Simulation summary

Within PBEsol on r2SCAN geometries, Os migration by the vacancy mechanism in TaC [Fm-3m] (on C's site, paired with a vacancy of C) (remark: the same calculation in r2SCAN missed its lab check) is found to have a Q at fixed vacancy concentration of 2.51 eV.